Relaxed structures from a DFT study of an ordered monolayer of the carboxylic acid C5H10O2 (R-COOH → RCOO* + ½ H2, R = butyl) on bare CoSi2(111), ending in a Si-Co-Si trilayer

They can include metastable forms, forms that only their symmetry keeps from distorting, and reference structures, such as a clean host or a free molecule. Many lattices were held, and may come from another functional. Learned potentials proposed many of the starting structures, and made any amorphous part.

A slab (10 C, 9 Co, 18 H, 4 O and 18 Si atoms), relaxed in rev-vdW-DF2 with the first 9 atoms held:
59
Lattice="-5.6293 3.2501 0 0 -6.5001 0 0 0 36" pbc="T T F"
Si -1.876 -3.25 1
Si -3.753 0 1
Si 0 0 1
Co 0 -4.333 1.766
Co -1.877 -1.083 1.766
Co -3.753 2.167 1.766
Si -3.753 -2.167 2.532
Si 0 -2.167 2.532
Si -1.877 1.083 2.532
Si -0.024 -4.345 4.049
Si -1.872 -1.088 4.049
Si -3.76 -4.322 4.05
Co -3.758 -2.131 4.86
Co -5.601 1.067 4.895
Co -1.912 1.065 4.921
Si -5.624 -3.247 5.544
Si -1.88 -3.237 5.525
Si -3.76 -0.029 5.745
Si -3.766 -2.167 7.156
Si -5.604 0.974 7.222
Si -1.946 0.946 7.259
Co -1.899 -3.344 7.778
Co -0.007 -0.083 7.8
Co -3.785 -0.108 8.194
Si -3.766 -4.282 8.524
Si -0.107 -4.485 8.593
Si -1.821 -1.247 8.618
O -3.906 0.176 10.185
O -1.427 -1.138 10.295
O -0.148 -4.305 10.389
C -4.856 -0.28 10.89
C -2.103 -1.475 11.407
O -2.959 -2.35 11.468
H -5.462 1.169 12.22
C -4.937 0.205 12.304
H -2.062 0.401 12.367
H -0.582 -0.469 12.547
C -1.676 -0.615 12.577
H -3.917 0.493 12.589
H -1.033 -3.978 13.245
H -5.164 -1.66 13.389
C -5.574 -0.635 13.409
H -3.241 -1.249 13.911
C -2.15 -1.146 13.922
H -1.787 -2.172 14.064
H -5.62 1.085 14.724
C -5.267 0.044 14.756
H -4.177 0.132 14.862
H -2.113 0.766 14.901
H -0.6 -0.117 15
C -1.696 -0.245 15.064
H -1.294 -3.972 15.965
C -0.196 -3.897 15.996
H -5.425 -1.667 16.102
C -2.067 -0.739 16.461
H -3.153 -0.879 16.567
H -1.59 -1.705 16.682
H -5.554 -0.09 16.906
H -1.746 -0.023 17.234

A slab (10 C, 9 Co, 18 H, 4 O and 18 Si atoms), relaxed in rev-vdW-DF2 with the first 9 atoms held:
59
Lattice="-5.6293 3.2501 0 0 -6.5001 0 0 0 36" pbc="T T F"
Si -1.876 -3.25 1
Si -3.753 0 1
Si 0 0 1
Co 0 -4.333 1.766
Co -1.877 -1.083 1.766
Co -3.753 2.167 1.766
Si -3.753 -2.167 2.532
Si 0 -2.167 2.532
Si -1.877 1.083 2.532
Si -3.766 -4.307 4.038
Si -5.62 -1.076 4.036
Si -1.873 -1.112 4.02
Co -1.864 -5.415 4.807
Co -3.706 -2.16 5.01
Co -0.067 -2.158 5.023
Si -3.745 0.05 5.376
Si -0.005 -6.465 5.475
Si -1.891 -3.382 5.672
Si -1.896 0.654 7.096
Si -3.706 -2.848 7.28
Si -0.087 -2.832 7.275
Co -3.781 -0.659 7.446
Co -0.016 -0.66 7.634
Co -1.904 -3.815 8.269
Si -5.556 -1.778 8.449
Si -1.958 -1.455 8.487
Si -3.818 1.388 8.508
O -5.442 -1.658 10.244
O -2.167 -0.867 10.23
O -1.72 -3.699 10.276
O -3.697 0.863 10.266
C -2.919 -0.008 10.82
C -0.736 -4.214 10.864
C -0.553 -4 12.34
C -2.856 0.051 12.324
H -0.048 -3.021 12.44
H -1.094 -1.169 12.549
H -4.428 -1.975 12.588
H -2.425 1.032 12.577
H -3.883 0.121 12.703
H -1.546 -3.839 12.785
H -2.581 -2.029 12.846
H -0.275 -6.056 12.931
C -2.086 -1.061 13.02
C -5.406 -1.841 13.068
C -1.945 -0.791 14.519
C -5.246 -1.526 14.555
H -3.686 -3.041 14.748
H -4.743 -0.551 14.652
H -1.452 0.179 14.663
H -0.163 -1.987 14.862
H -0.61 -4.618 15.008
H -2.936 -0.668 14.972
H -1.679 -2.849 15.171
C -4.494 -2.595 15.348
C -1.18 -1.875 15.264
H -5.155 -3.41 15.655
H -4.043 -2.182 16.264
H -1.097 -1.651 16.34

A slab (10 C, 12 Co, 18 H, 4 O and 24 Si atoms), relaxed in rev-vdW-DF2 with the first 12 atoms held:
68
Lattice="3.7529 6.5001 0 -3.7529 6.5001 0 0 0 36" pbc="T T F"
Si 0 0 1
Si -1.876 3.25 1
Si 1.877 3.25 1
Si 0 6.5 1
Co 0 2.167 1.766
Co -1.877 5.417 1.766
Co 1.876 5.417 1.766
Co 0 8.667 1.766
Si 0 4.333 2.532
Si -1.877 7.583 2.532
Si 1.876 7.583 2.532
Si 0 10.834 2.532
Si 0.054 8.625 4.042
Si -0.06 2.2 4.081
Si -1.815 5.378 4.051
Si 1.821 5.443 4.065
Co -1.868 7.577 4.799
Co 0.017 10.818 4.759
Co -0.012 4.344 5.14
Co 1.845 7.586 5.123
Si -3.712 6.468 5.354
Si -1.825 9.728 5.391
Si -0.127 6.564 5.804
Si 1.771 9.818 5.774
Si -0.27 10.977 7.016
Si -2.127 7.712 7.118
Si -0.458 4.593 7.441
Si 1.394 7.86 7.417
Co 3.312 6.733 7.485
Co 1.462 3.466 7.557
Co 1.466 10.024 8.174
Co -0.417 6.718 8.293
Si 1.631 5.561 8.42
Si -0.288 2.294 8.518
Si -2.547 5.757 8.681
Si -0.527 9.097 8.673
O 1.732 5.559 10.222
O 0.162 1.954 10.28
O -0.208 6.704 10.307
O -2.849 6.284 10.414
C 0.783 6.178 10.872
C -3.154 7.424 10.916
H 1.743 8.313 12.254
C 0.924 6.305 12.362
C -2.973 7.551 12.407
H -0.003 8.257 12.414
H 1.709 3.005 12.457
H -0.041 3.039 12.664
H 1.842 5.79 12.684
H -2.068 6.973 12.661
H 0.069 5.785 12.832
C 0.926 7.784 12.778
H -0.059 0.509 12.884
C 0.867 2.478 12.947
H -1.819 3.467 14.202
C 1.059 7.975 14.287
H 0.168 9.96 14.341
C 1.046 2.479 14.468
H 1.976 7.473 14.648
H 1.95 4.458 14.676
H -1.789 8.419 14.723
C 1.085 9.452 14.677
H 0.222 7.462 14.797
H 0.215 1.916 14.93
H 0.189 4.442 14.9
C 1.114 3.874 15.09
H 1.17 9.59 15.766
H 1.253 3.818 16.18

A slab (10 C, 12 Co, 18 H, 4 O and 24 Si atoms), relaxed in rev-vdW-DF2 with the first 12 atoms held:
68
Lattice="-7.5057 0 0 0 -6.5001 0 0 0 36" pbc="T T F"
Si -5.629 -3.25 1
Si -1.876 -3.25 1
Si -3.753 0 1
Si 0 0 1
Co -3.753 -4.333 1.766
Co 0 -4.333 1.766
Co -5.629 -1.083 1.766
Co -1.877 -1.083 1.766
Si -5.629 -5.417 2.532
Si -1.877 -5.417 2.532
Si -3.753 -2.167 2.532
Si 0 -2.167 2.532
Si -5.632 -1.018 4.043
Si -1.875 -1.015 4.046
Si -7.5 -4.407 4.076
Si -3.755 -4.391 4.064
Co -7.503 -2.155 4.763
Co -3.76 -2.141 4.794
Co -5.608 -5.442 5.137
Co -1.892 -5.435 5.115
Si -5.629 -3.201 5.391
Si -1.877 -3.19 5.361
Si -3.74 -0.132 5.795
Si -0.001 -0.121 5.758
Si -0.002 -2.488 7.032
Si -3.765 -2.424 7.104
Si -5.59 -5.96 7.429
Si -1.876 -5.946 7.417
Co -1.901 -3.729 7.5
Co -5.632 -3.729 7.554
Co -7.503 -0.46 8.115
Si -3.739 -4.635 8.45
Co -3.693 -0.497 8.354
Si -0.028 -4.628 8.496
Si -1.784 -1.81 8.667
Si -5.709 -1.748 8.661
O -3.856 -4.548 10.242
O -0.105 -4.121 10.286
O -1.509 -2.303 10.406
O -3.876 -0.302 10.375
C -4.044 -5.671 10.895
C -0.774 -3.223 10.921
H -5.652 -5.294 12.176
C -4.578 -5.548 12.297
H -0.142 -1.075 12.32
C -0.661 -3.178 12.415
H -3.857 -3.537 12.559
H -6.276 -2.127 12.708
H -0.234 -4.123 12.787
H -1.683 -3.07 12.805
H -4.528 -0.041 12.768
C -7.352 -1.966 12.905
C -3.879 -4.479 13.137
H -2.829 -4.788 13.292
H -5.59 -3.956 14.348
H -7.042 -6.118 14.416
C -0.103 -1.719 14.394
C -4.53 -4.23 14.497
H -1.183 -1.534 14.536
H -3.783 -2.192 14.71
H -5.728 -0.726 14.868
H -7.381 -2.638 14.967
C -6.811 -0.549 14.959
H -4.536 -5.163 15.087
C -3.818 -3.133 15.286
H -2.778 -3.419 15.513
H -7.036 -0.383 16.023
H -4.323 -2.923 16.242

A slab (10 C, 12 Co, 18 H, 4 O and 24 Si atoms), relaxed in rev-vdW-DF2 with the first 12 atoms held:
68
Lattice="3.7529 6.5001 0 -3.7529 6.5001 0 0 0 36" pbc="T T F"
Si 0 0 1
Si -1.876 3.25 1
Si 1.877 3.25 1
Si 0 6.5 1
Co 0 2.167 1.766
Co -1.877 5.417 1.766
Co 1.876 5.417 1.766
Co 0 8.667 1.766
Si 0 4.333 2.532
Si -1.877 7.583 2.532
Si 1.876 7.583 2.532
Si 0 10.834 2.532
Si -0.048 2.192 4.062
Si -1.813 5.371 4.053
Si 1.824 5.438 4.067
Si 0.069 8.628 4.058
Co -1.855 7.57 4.776
Co 0.018 10.82 4.775
Co -0.014 4.323 5.106
Co 1.876 7.585 5.1
Si -3.703 6.468 5.364
Si -1.826 9.722 5.37
Si -0.093 6.555 5.725
Si 1.76 9.799 5.768
Si -2.161 7.762 7.079
Si -0.284 11.004 7.08
Si -0.489 4.581 7.405
Si 1.431 7.829 7.422
Co 1.449 3.52 7.508
Co 3.36 6.75 7.508
Co -0.411 6.736 8.063
Co 1.425 9.945 8.159
Si -0.25 2.331 8.51
Si 1.599 5.589 8.498
Si -2.423 5.697 8.638
Si -0.643 8.986 8.68
O 0.192 2.087 10.244
O 2.077 5.641 10.168
O -1.288 8.83 10.407
C -2.461 8.67 10.911
O 0.138 5.21 11.26
C 1.338 5.47 11.274
H 0.464 12.103 11.803
H -0.267 10.519 11.901
C 1.178 2.062 12.404
C -0.192 11.48 12.437
C 2.165 5.617 12.536
H 0.258 1.497 12.624
H 0.984 3.089 12.773
H 2.242 6.701 12.752
H -1.223 6.911 12.764
H -0.447 8.492 12.789
H -1.252 4.544 13.057
C -1.357 7.954 13.102
H 1.639 9.508 13.218
H 1.583 5.181 13.365
C -1.968 3.995 13.69
C 0.454 11.241 13.802
H -3.149 5.705 14.32
H -0.243 10.667 14.438
C -1.485 8.009 14.625
H -1.512 3.831 14.68
H -2.42 7.513 14.94
H -1.585 9.063 14.946
H -0.203 6.3 15.048
H 0.647 7.863 15.058
C -0.295 7.361 15.331
H -0.398 7.41 16.426

A slab (10 C, 12 Co, 18 H, 4 O and 24 Si atoms), relaxed in rev-vdW-DF2 with the first 12 atoms held:
68
Lattice="3.7529 6.5001 0 -3.7529 6.5001 0 0 0 36" pbc="T T F"
Si 0 0 1
Si -1.876 3.25 1
Si 1.877 3.25 1
Si 0 6.5 1
Co 0 2.167 1.766
Co -1.877 5.417 1.766
Co 1.876 5.417 1.766
Co 0 8.667 1.766
Si 0 4.333 2.532
Si -1.877 7.583 2.532
Si 1.876 7.583 2.532
Si 0 10.834 2.532
Si 0.03 2.162 4.027
Si -0.032 8.665 4.031
Si 1.884 5.35 4.065
Si -1.88 5.467 4.073
Co 1.877 7.504 4.774
Co -1.88 7.656 4.9
Co -0.003 4.33 4.977
Co 0.01 10.826 5.009
Si 1.885 9.641 5.325
Si 0.008 0.046 5.637
Si -0.014 6.542 5.621
Si 1.869 3.291 5.821
Si 1.856 7.7 7.054
Si -1.901 7.715 7.217
Si 0.101 4.473 7.323
Si -0.156 10.983 7.349
Co -1.911 3.47 7.497
Co -0.048 0.177 7.935
Co 0.001 6.667 7.913
Co 1.846 3.319 8.38
Si -1.897 5.593 8.545
Si -0.259 2.311 8.592
Si 0.195 8.798 8.584
Si 1.848 5.707 8.733
O 0.701 8.956 10.343
O -0.77 2.487 10.351
O 1.844 3.309 10.388
O 1.837 5.561 10.52
C 1.837 9.165 10.901
C 1.834 4.37 11.062
H -2.824 5.091 11.47
H -1.068 5.119 11.502
C -1.952 4.813 12.092
C 1.822 9.778 12.272
H -2.873 7.392 12.5
C 1.82 4.322 12.57
H -1.111 7.423 12.559
H -1.034 2.962 12.828
H 0.929 9.434 12.817
H 0.969 3.685 12.869
H 0.861 6.229 12.893
H 2.618 6.299 12.919
H -1.035 10.262 12.888
C -2.007 7.11 13.123
C 1.757 5.689 13.247
C -1.991 5.604 13.398
H -2.883 5.315 13.983
H -1.118 5.34 14.023
H -2.047 7.692 14.059
C 1.74 5.603 14.772
H 0.881 4.989 15.1
H 2.643 5.071 15.125
H 0.755 7.519 15.108
H 2.532 7.603 15.131
C 1.667 6.984 15.423
H 1.655 6.919 16.522

A slab (10 C, 15 Co, 18 H, 4 O and 30 Si atoms), relaxed in rev-vdW-DF2 with the first 15 atoms held:
77
Lattice="-9.3821 3.2501 0 0 -6.5001 0 0 0 36" pbc="T T F"
Si -5.629 -3.25 1
Si -1.876 -3.25 1
Si -7.506 0 1
Si -3.753 0 1
Si 0 0 1
Co -3.753 -4.333 1.766
Co 0 -4.333 1.766
Co -5.629 -1.083 1.766
Co -1.877 -1.083 1.766
Co -7.506 2.167 1.766
Si -1.877 -5.417 2.532
Si -7.506 -2.167 2.532
Si -3.753 -2.167 2.532
Si 0 -2.167 2.532
Si -5.629 1.083 2.532
Si -3.813 -4.374 4.039
Si -5.587 -1.112 4.036
Si -1.88 -1.118 4.053
Si -9.379 -1.024 4.063
Si -7.479 2.153 4.055
Co -1.926 -5.398 4.831
Co -3.726 -2.214 4.854
Co -7.471 -2.138 4.879
Co -5.67 1.022 4.932
Co -9.345 1.11 5.029
Si -0.023 -6.408 5.369
Si -5.609 -3.282 5.647
Si -1.866 -3.275 5.702
Si -3.756 -0.052 5.667
Si -7.5 -0.041 5.818
Si -1.918 -5.503 7.145
Si -3.722 -2.293 7.152
Si -7.442 -2.208 7.211
Si -5.637 0.924 7.268
Si -9.346 0.846 7.353
Co -9.343 3.066 7.55
Co -5.615 -3.388 7.933
Co -1.863 -3.358 8.028
Co -3.727 -0.122 7.981
Co -7.535 -0.189 8.301
Si -0.114 -4.692 8.644
Si -7.522 2.125 8.577
Si -3.739 -4.438 8.729
Si -5.47 -1.298 8.694
Si -1.817 -1.127 8.655
O -7.443 -0.149 10.286
O -0.289 -5.164 10.39
O -1.406 -0.666 10.402
O -7.63 2.09 10.393
C -0.785 -6.202 10.971
C -7.474 0.915 10.955
H -5.144 -0.416 11.521
H -5.622 -2.826 11.843
H -3.954 -2.471 12.322
C -0.627 -6.254 12.465
H -7.448 -1.291 12.452
C -5.347 -0.793 12.541
C -7.311 0.851 12.453
C -5.008 -2.283 12.581
H -8.922 -3.062 12.661
H -1.105 -1.853 12.668
H -6.632 1.667 12.758
H -0.944 -5.27 12.86
C -6.81 -0.52 12.915
H -8.294 1.083 12.901
H -2.46 -0.772 12.958
C -1.379 -0.893 13.144
H -4.685 -0.22 13.218
H -5.199 -2.714 13.58
H -6.94 -0.606 14.009
C -1.117 -0.959 14.647
H -0.03 -1.067 14.83
H -1.578 -3.077 14.879
H -1.407 0.001 15.114
H -2.959 -1.999 15.176
C -1.871 -2.108 15.316
H -1.671 -2.152 16.397

A slab (10 C, 15 Co, 18 H, 4 O and 30 Si atoms), relaxed in rev-vdW-DF2 with the first 15 atoms held:
77
Lattice="-9.3821 3.2501 0 0 -6.5001 0 0 0 36" pbc="T T F"
Si -5.629 -3.25 1
Si -1.876 -3.25 1
Si -7.506 0 1
Si -3.753 0 1
Si 0 0 1
Co -3.753 -4.333 1.766
Co 0 -4.333 1.766
Co -5.629 -1.083 1.766
Co -1.877 -1.083 1.766
Co -7.506 2.167 1.766
Si -1.877 -5.417 2.532
Si -7.506 -2.167 2.532
Si -3.753 -2.167 2.532
Si 0 -2.167 2.532
Si -5.629 1.083 2.532
Si -9.356 -1.142 4.046
Si -5.638 -1.145 4.036
Si -3.73 -4.321 4.056
Si -1.894 -1.083 4.06
Si -7.502 2.205 4.051
Co -0.018 -2.176 4.797
Co -5.611 1.067 4.78
Co -1.815 -5.407 4.975
Co -3.819 -2.169 5.018
Co -7.486 -2.186 5.058
Si -7.507 0.045 5.364
Si -1.88 -3.219 5.493
Si -3.748 0.032 5.455
Si -5.652 -3.396 5.718
Si -9.363 3.141 5.693
Si -9.376 0.671 7.105
Si -5.603 0.66 7.088
Si -3.801 -2.787 7.313
Si -1.872 0.503 7.261
Si -7.494 -2.766 7.366
Co -7.463 -0.561 7.478
Co -3.781 -0.598 7.611
Co -1.851 -3.82 7.669
Co -0.001 -0.506 8.032
Co -5.671 -3.838 8.071
Si -9.31 -1.469 8.518
Si -3.754 -4.942 8.621
Si -1.903 -1.645 8.585
Si -5.656 -1.533 8.569
Si -7.545 1.422 8.654
O -9.152 -0.974 10.236
O -5.797 -1.324 10.292
O -7.938 0.967 10.386
O -3.757 -2.147 10.88
C -8.61 -0.006 10.894
C -4.857 -1.701 11.188
H -1.211 -5.352 11.807
H -1.59 -2.813 11.971
H -3.524 -4.485 12.126
H -7.18 -2.71 12.319
C -8.864 0.015 12.369
C -5.339 -1.583 12.614
C -1.472 -4.837 12.747
C -0.986 -3.385 12.698
H -5.849 -0.612 12.749
H -5.791 -3.698 12.784
H -8.303 -0.818 12.829
H -8.452 0.955 12.759
C -2.98 -4.938 12.971
C -6.293 -2.733 12.981
H -3.295 0.511 13.058
H -4.456 -1.609 13.271
H -0.931 -5.367 13.556
H -1.158 -2.912 13.682
H -3.286 -4.413 13.894
H -8.587 2.733 14.259
C -6.716 -2.664 14.45
H -7.195 -1.686 14.649
H -7.188 1.724 14.709
C -7.662 -3.791 14.858
H -5.812 -2.689 15.085
H -7.948 -3.715 15.918

A slab (10 C, 15 Co, 18 H, 4 O and 30 Si atoms), relaxed in rev-vdW-DF2 with the first 15 atoms held:
77
Lattice="-9.3821 3.2501 0 0 -6.5001 0 0 0 36" pbc="T T F"
Si -5.629 -3.25 1
Si -1.876 -3.25 1
Si -7.506 0 1
Si -3.753 0 1
Si 0 0 1
Co -3.753 -4.333 1.766
Co 0 -4.333 1.766
Co -5.629 -1.083 1.766
Co -1.877 -1.083 1.766
Co -7.506 2.167 1.766
Si -1.877 -5.417 2.532
Si -7.506 -2.167 2.532
Si -3.753 -2.167 2.532
Si 0 -2.167 2.532
Si -5.629 1.083 2.532
Si -3.811 -4.383 4.042
Si -5.583 -1.111 4.037
Si -0.004 -4.271 4.06
Si -1.876 -1.122 4.051
Si -7.484 2.15 4.055
Co -1.927 -5.406 4.83
Co -3.716 -2.218 4.85
Co -7.474 -2.132 4.866
Co -5.676 1.022 4.953
Co -9.347 1.11 5.046
Si -0.019 -6.405 5.359
Si -5.614 -3.265 5.597
Si -1.866 -3.289 5.701
Si -3.757 -0.061 5.655
Si -7.509 -0.053 5.814
Si -1.927 -5.539 7.144
Si -3.723 -2.334 7.15
Si -7.463 -2.23 7.201
Si -5.659 0.863 7.295
Si -9.359 0.795 7.359
Co -9.357 3.021 7.527
Co -5.626 -3.429 7.862
Co -1.868 -3.41 8.032
Co -3.744 -0.169 7.963
Co -7.559 -0.239 8.347
Si -7.539 2.088 8.52
Si -1.828 -1.17 8.612
Si -0.12 -4.755 8.671
Si -3.752 -4.477 8.701
Si -5.493 -1.348 8.675
O -1.437 -0.755 10.348
O -7.556 2.139 10.316
O -0.309 -5.262 10.42
O -7.383 -0.107 10.357
C -7.306 1.006 10.936
C -0.801 0.177 10.957
H -5.434 -1.229 11.573
H -5.916 1.728 12.316
H -0.423 -2.121 12.397
C -0.653 0.028 12.445
C -6.844 1.126 12.361
C -5.324 -0.922 12.627
H -4.469 -0.219 12.65
H -9.001 -2.929 12.701
H -2.061 -1.584 12.72
H -1.302 -5.704 12.911
H -7.571 1.754 12.902
C -1.006 -1.367 12.957
H -7.463 -0.86 12.956
H -4.184 -2.73 13.079
C -6.59 -0.194 13.085
C -5.017 -2.14 13.495
H -5.894 -2.804 13.563
H -6.514 0.02 14.167
H -0.355 -3.675 14.396
H -4.747 -1.846 14.523
C -0.766 -1.537 14.456
H -2.062 -3.274 14.7
H -9.107 1.997 14.703
C -1.025 -2.972 14.918
H -1.412 -0.837 15.017
H -0.86 -3.089 15.999
